DFT results

## ScPtAl (Pnma)
r2SCAN results
bulk modulus: 136 GPa

## Cr$_{3}$SnC (Pm$\bar{3}$m)
r2SCAN results
bulk modulus: 118 GPa

## Os$_{2}$SbAsTe$_{2}$ (P2$_{1}$)
r2SCAN results
bulk modulus: 134 GPa

## Mn$_{3}$Si (P6$_{3}$/mmc)
PBE results
bulk modulus: 192 GPa

## ZrPdSi (Pnma)
r2SCAN results
bulk modulus: 172 GPa

## CeYNi4 (F-43m), no spin
r2SCAN results
bulk modulus: 130 GPa

## ThAlSi (P-6m2)
r2SCAN results
bulk modulus: 104 GPa

## HfNi4Ga3 (P4/mmm)
r2SCAN results
bulk modulus: 173 GPa

## Re$_{5}$Os$_{2}$B$_{4}$ (R$\bar{3}$m)
r2SCAN results
bulk modulus: 377 GPa

## Sm$_{3}$NiAl$_{3}$Ge$_{2}$ (P$\bar{6}$2m)
r2SCAN results
bulk modulus: 88 GPa

## MgNiBN (P4/nmm)
PBE results
bulk modulus: 154 GPa

## xenotime-type EuAsO$_{4}$
PBE results
bulk modulus: 99 GPa